First-principles data

| Formula | Space group | System | Functional | Remark | Result |
|---|---|---|---|---|---|
| intermetallic ZrRuRhGa | F-43m, #216 | (110)-oriented surface, slab thickness = 4.4 Å | SCAN+rVV10 | - | DOS near E_F (about ±0.2 eV) 0.590 states/eV per atom |
| Zn8SSe4Te3 | Pm, #6 | neutral Zn monovacancy (V_Zn) (site 6 of 8), 32-atom host supercell, chemical potentials taken from the elemental phases | r2SCAN+SOC | doubtful: it includes the strain energy of another functional's geometry | formation energy E_f 3.0 eV |
| BiAc2Li4Rb2Sb3 | Cm, #8 | - | r2SCAN | - | heat of formation -0.9 eV/atom |
| intermetallic TiIr8 | I4/mmm, #139 | - | PET-OMat-S (machine-learned potential) | - | lowest optical phonon frequency at Γ (imaginary shown as negative) 92.19 cm^-1 |
| AgNa2SbBr6 | R3, #146 | neutral Br monovacancy (V_Br) (site 1 of 2), 40-atom host supercell, chemical potentials taken from the elemental phases | r2SCAN | - | formation energy E_f 2.6 eV |
| intermetallic Pt3Ni5 | C2/m, #12 | Pb-on-Pt substitution (Pb_Pt) (site 2 of 2), site fraction 1/9 | PBEsol | - | DOS near E_F (about ±0.4 eV) 1.453 states/eV per atom; spin polarisation near the Fermi level -50.35 %; total spin moment per cell 10.83 Bohr magnetons; largest atomic spin magnetic moment 0.727 Bohr magnetons |
| fluorite-type PtSn2 | Fm-3m | Cr substituting for Pt, 1 in 8 | PBEsol | - | energy of substitution 2.0 eV |
| intermetallic RhInBi | F-43m, #216 | - | HSE06 | doubtful: it includes the strain energy of another functional's geometry | heat of formation -0.4 eV/atom |